DFT results

Task: estimate the r2SCAN result for monoclinic Al1 N2 O4 Si2 Y1 (space group C2/c, no. 15).
Answer: density 4.23 g/cm³, energy above competing phases 58 meV/atom and cohesive energy 6.49 eV/atom

Q: What does r2SCAN+rVV10 give for Ti2Nb4SnTe (space group Pmmm) (remark: the magnetic order is undecided)?
A: The net magnetic moment is 0.00 μB per atom.

Task: estimate the r2SCAN result for monoclinic lithium orthotantalate (space group P2/c, no. 13).
Answer: density 5.92 g/cm³, energy above competing phases -23 meV/atom and cohesive energy 5.71 eV/atom

Q: What does Boltzmann equation in r2SCAN+D4 give for 3R-molybdenum disulfide (temperature: 300)?
A: The mean lattice thermal conductivity at 300 K by the Boltzmann equation in r2SCAN is 68.54 W/(m K), the lattice thermal conductivity in r2SCAN with dispersion forces at 300 K in the worst direction is 2.67 W/(m K), the ratio of the best direction's lattice thermal conductivity to the worst's at 300 K by the Boltzmann equation in r2SCAN is 37.96, the mean width of the phonons, as a share of their frequency, in r2SCAN with dispersion forces at 300 K is 0.2 % and the share of the lattice thermal conductivity that is tunnelling between modes at 300 K by the Boltzmann equation in r2SCAN is 0.04 %.
Experimentally, MoS2 (P63/mmc) has a thermal conductivity of 52 W/(m K) (298 K, few-layer).